Calculated properties

1. Si(100)-(2×1), with one Br on each dimer atom, after replacing 5.1 Br per nm² by F, reaction Br(surface) + HF(g) → F(surface) + HBr(g), 1.18 nm² cell: rev-vdW-DF2//r²SCAN+rVV10 (remark: r2SCAN+rVV10 missed its lab check on metals) integral reaction energy at this coverage, averaged from zero coverage -0.10 eV, average reaction energy from 3.4 per nm² to this coverage -0.05 eV
2. (0001) surface of β-Si3N4, bare then rearranged, with 1.3 sites per nm² where 2 N were replaced by 3 O, reaction 2 N(surface) + 3 H2O(g) → 3 O(surface) + 2 NH3(g), A = 1.50 nm² per surface cell: RPBE//r²SCAN+rVV10 (remark: not checked against measurements; a rebuilt layer, which a real surface needn't reach; its edge-sharing tetrahedra may be unusually reactive) integral reaction energy at this coverage, averaged from zero coverage -5.08 eV, average reaction energy from 0.7 per nm² to this coverage -5.81 eV
3. (111) surface of cubic bixbyite Y2O3, initially clean, following adsorption of 6.2 HCl nm⁻², reaction HCl(g) → HCl(surface, split or whole), A = 1.94 nm² per surface cell: RPBE//r²SCAN+rVV10 (remark: not checked against measurements; a rebuilt layer, which a real surface needn't reach) average reaction energy from 4.6 per nm² to this coverage -0.38 eV
4. a-TiO2(001) (a = anatase), initially bare, with 10.9 O per nm² each replaced by 2 F, reaction O(surface) + 2 HF(g) → 2 F(surface) + H2O(g), A = 1.28 nm² per surface cell: HSE06//r²SCAN+rVV10 (remark: not checked against measurements; a rebuilt layer, which a real surface needn't reach; the starting surface has a lower form) integral reaction energy at this coverage, averaged from zero coverage -1.33 eV, average reaction energy from 7.0 per nm² to this coverage -0.64 eV
5. initially bare InP(110), after adsorbing 0.7 O per nm², reaction 1/2 O2(g) → O(surface), 1.47 nm² cell: rev-vdW-DF2//r²SCAN+rVV10 (remark: r2SCAN+rVV10 missed its lab check on metals; this coverage is unstable against its neighbours, or a lower structure was missed) integral reaction energy at this coverage, averaged from zero coverage -1.79 eV
6. (2×1)-reconstructed Ge(100) with one Cl on every dimer atom after Cl→F exchange of 3.1 per nm², reaction Cl(surface) + HF(g) → F(surface) + HCl(g), A = 1.28 nm² per surface cell: rev-vdW-DF2//r²SCAN+rVV10 (remark: r2SCAN+rVV10 missed its lab check on metals) integral reaction energy at this coverage, averaged from zero coverage 0.37 eV, average reaction energy from 1.6 per nm² to this coverage 0.36 eV
7. initially bare Ag(111), after adsorbing 4.6 Br per nm², reaction Br(g) → Br(surface), 0.86 nm² cell: rev-vdW-DF2//r²SCAN+rVV10 (remark: r2SCAN+rVV10 missed its lab check) integral reaction energy at this coverage, averaged from zero coverage -2.87 eV
8. initially bare GaN(10-10), after replacing 4.1 N per nm² by 3 F each, reaction N(surface) + 3 HF(g) → 3 F(surface) + NH3(g), 0.99 nm² cell: RPBE//r²SCAN+rVV10 (remark: not checked against measurements) integral reaction energy at this coverage, averaged from zero coverage -2.83 eV, average reaction energy from 3.0 per nm² to this coverage -2.39 eV
9. initially clean GaAs(110) after adsorption of 8.9 Br atoms per nm², reaction HBr(g) → Br(surface) + 1/2 H2(g), A = 1.35 nm² per surface cell: rev-vdW-DF2//r²SCAN+rVV10 (remark: r2SCAN+rVV10 missed its lab check on metals; a rebuilt layer, which a real surface needn't reach) integral reaction energy at this coverage, averaged from zero coverage -0.94 eV
10. 4H polytype SiC(11-20), adsorbed O coverage 14.9 nm⁻² on the initially clean surface, reaction H2O(g) → O(surface) + H2(g), A = 1.07 nm² per surface cell: r²SCAN+rVV10 (remark: this method missed its lab check on metals; a lower structure may exist; a rebuilt layer, which a real surface needn't reach) integral reaction energy at this coverage, averaged from zero coverage -1.50 eV
11. initially bare monoclinic WO3 (001) surface after exchanging 3.7 O nm⁻² for 2 Cl apiece, reaction O(surface) + 2 HCl(g) → 2 Cl(surface) + H2O(g), A = 1.08 nm² per surface cell: HSE06//r²SCAN+rVV10 (remark: not checked against measurements) integral reaction energy at this coverage, averaged from zero coverage -0.21 eV, average reaction energy from 2.8 per nm² to this coverage -0.50 eV
12. reconstructed C54 TiSi2(001) slab with 5.1 O per nm² adsorbed, reaction O(g) → O(surface), A = 1.57 nm² per surface cell: r²SCAN+rVV10 (remark: not checked against measurements; a rebuilt layer, which a real surface needn't reach) integral reaction energy at this coverage, averaged from zero coverage -7.06 eV
13. Ru(0001) slab, initially bare, with I surface coverage of 11.9 atoms per square nanometre, reaction 1/2 I2(g) → I(surface), A = 0.76 nm² per surface cell: r²SCAN+rVV10 (remark: this method missed its lab check; a rebuilt layer, which a real surface needn't reach) integral reaction energy at this coverage, averaged from zero coverage -1.27 eV, average reaction energy from 7.9 per nm² to this coverage -0.10 eV
14. originally bare Cu2O(111) in which 0.8 O per nm² were replaced by 2 Cl apiece, reaction O(surface) + Cl2(g) → 2 Cl(surface) + 1/2 O2(g), A = 1.24 nm² per surface cell: rev-vdW-DF2//r²SCAN+rVV10 (remark: not checked against measurements; a rebuilt layer, which a real surface needn't reach; its electronic state is in doubt) integral reaction energy at this coverage, averaged from zero coverage -2.32 eV
15. diamond(100)-(2×1), with one H on each dimer atom, after replacing 15.8 H per nm² by Br, reaction H(surface) + 1/2 Br2(g) → Br(surface) + 1/2 H2(g), A = 1.01 nm² per surface cell: RPBE//r²SCAN+rVV10 (remark: r2SCAN+rVV10 missed its lab check on metals; a rebuilt layer, which a real surface needn't reach) integral reaction energy at this coverage, averaged from zero coverage 1.91 eV
16. rearranged hydroxyl-terminated (OH) hexagonal La2O3(0001) slab in which Br atoms replace 7.5 OH groups per nm², reaction OH(surface) + HBr(g) → Br(surface) + H2O(g), A = 1.20 nm² per surface cell: rev-vdW-DF2//r²SCAN+rVV10 (remark: not checked against measurements; a rebuilt layer, which a real surface needn't reach) average reaction energy from 5.0 per nm² to this coverage -0.50 eV
17. Pd(111) slab, initially bare, with O surface coverage of 5.1 atoms per square nanometre, reaction O(g) → O(surface), A = 0.79 nm² per surface cell: RPBE//r²SCAN+rVV10 (remark: r2SCAN+rVV10 missed its lab check; a rebuilt layer, which a real surface needn't reach; its electronic state is in doubt; r2SCAN+rVV10's magnetism here may be an artefact) integral reaction energy at this coverage, averaged from zero coverage -3.64 eV
18. TiO2-terminated tetragonal SrTiO3(001), initially bare, with 5.0 O per nm² each replaced by 2 F, reaction O(surface) + 2 HF(g) → 2 F(surface) + H2O(g), A = 1.21 nm² per surface cell: RPBE//r²SCAN+rVV10 (remark: not checked against measurements; a rebuilt layer, which a real surface needn't reach; the slab may be too thin) integral reaction energy at this coverage, averaged from zero coverage -2.01 eV, average reaction energy from 2.5 per nm² to this coverage -1.92 eV
19. F-modified monoclinic HfO2(001) carrying 7.6 bridging F per nm², after each of 1.9 O per nm² was replaced by 2 F, reaction O(surface) + F2(g) → 2 F(surface) + 1/2 O2(g), A = 1.05 nm² per surface cell: rev-vdW-DF2//r²SCAN+rVV10 (remark: not checked against measurements; a rebuilt layer, which a real surface needn't reach; the starting surface has a lower form) integral reaction energy at this coverage, averaged from zero coverage -4.70 eV
20. α-quartz SiO2(10-10) with 7.6 vicinal silanols per nm², after adsorbing 4.6 HCl per nm², reaction HCl(g) → HCl(surface, split or whole), A = 1.31 nm² per surface cell: RPA@PBEsol//r²SCAN+rVV10 (remark: not checked against measurements) integral reaction energy at this coverage, averaged from zero coverage -0.28 eV
21. OH-terminated a-Al2O3 (rearranged) after substitution of Cl for 3.6 OH per nm², reaction OH(surface) + HCl(g) → Cl(surface) + H2O(g), A = 1.11 nm² per surface cell: r²SCAN+rVV10 (remark: not checked against measurements; a rebuilt layer, which a real surface needn't reach; one patch of a glass that a learned potential made) integral reaction energy at this coverage, averaged from zero coverage -0.14 eV, average reaction energy from 1.8 per nm² to this coverage -0.06 eV
22. initially clean TiN(100) after adsorption of 8.4 S atoms per nm², reaction 1/2 S2(g) → S(surface), A = 0.71 nm² per surface cell: RPBE//r²SCAN+rVV10 (remark: not checked against measurements; a rebuilt layer, which a real surface needn't reach; the slab may be too thin) integral reaction energy at this coverage, averaged from zero coverage -0.81 eV, average reaction energy from 5.6 per nm² to this coverage -0.51 eV
23. Au(100) slab, initially bare, with S surface coverage of 0.7 atoms per square nanometre, reaction 1/2 S2(g) → S(surface), A = 1.34 nm² per surface cell: rev-vdW-DF2//r²SCAN+rVV10 (remark: r2SCAN+rVV10 missed its lab check) integral reaction energy at this coverage, averaged from zero coverage -1.31 eV
24. Rh(111) slab, initially bare, with O surface coverage of 24.1 atoms per square nanometre, reaction 1/2 O2(g) → O(surface), A = 0.75 nm² per surface cell: RPBE//r²SCAN+rVV10 (remark: r2SCAN+rVV10 missed its lab check; a rebuilt layer, which a real surface needn't reach; r2SCAN+rVV10's magnetism here may be an artefact) integral reaction energy at this coverage, averaged from zero coverage -0.80 eV, average reaction energy from 16.1 per nm² to this coverage -0.86 eV
25. hydroxylated monoclinic ZrO2 (001) slab, 7.5 bridging OH per nm², 5.6 OH per nm² replaced by Br, reaction OH(surface) + 1/2 Br2(g) → Br(surface) + 1/2 O2(g) + 1/2 H2(g), A = 1.07 nm² per surface cell: r²SCAN+rVV10 (remark: not checked against measurements) integral reaction energy at this coverage, averaged from zero coverage 1.98 eV
26. initially bare In0.5Ga0.5As(110), after adsorbing 11.0 Cl per nm², reaction HCl(g) → Cl(surface) + 1/2 H2(g), 1.46 nm² cell: rev-vdW-DF2//r²SCAN+rVV10 (remark: r2SCAN+rVV10 missed its lab check on metals; a rebuilt layer, which a real surface needn't reach; the alloy is an ordered stand-in) integral reaction energy at this coverage, averaged from zero coverage -0.70 eV
27. HF/GeO2(110) (rutile, 1.9 molecules nm⁻² adsorbed on the clean surface), reaction HF(g) → HF(surface, split or whole), A = 1.07 nm² per surface cell: HSE06//r²SCAN+rVV10 (remark: not checked against measurements; sensitive to the slab's thickness) integral reaction energy at this coverage, averaged from zero coverage -1.64 eV, average reaction energy from 0.9 per nm² to this coverage -1.65 eV
28. Br-for-OH exchanged AlN(10-10) at 4.3 per nm², with one OH on each top Al and one H on each top N before the exchange, reaction OH(surface) + 1/2 Br2(g) → Br(surface) + 1/2 O2(g) + 1/2 H2(g), A = 0.93 nm² per surface cell: HSE06//r²SCAN+rVV10 (remark: not checked against measurements; the starting surface has a lower form) integral reaction energy at this coverage, averaged from zero coverage 2.09 eV
29. initially bare rutile SnO2(110), after replacing 3.1 O per nm² by S, reaction O(surface) + H2S(g) → S(surface) + H2O(g), A = 1.29 nm² per surface cell: r²SCAN+rVV10 (remark: not checked against measurements; sensitive to the slab's thickness) integral reaction energy at this coverage, averaged from zero coverage -0.55 eV, average reaction energy from 2.3 per nm² to this coverage -0.31 eV
30. initially bare CoSi2(111), ending in a Si-Co-Si trilayer, after adsorbing 3.6 O per nm², reaction 1/2 O2(g) → O(surface), 1.10 nm² cell: rev-vdW-DF2//r²SCAN+rVV10 (remark: not checked against measurements; a rebuilt layer, which a real surface needn't reach) integral reaction energy at this coverage, averaged from zero coverage -3.49 eV, average reaction energy from 0.9 per nm² to this coverage -3.79 eV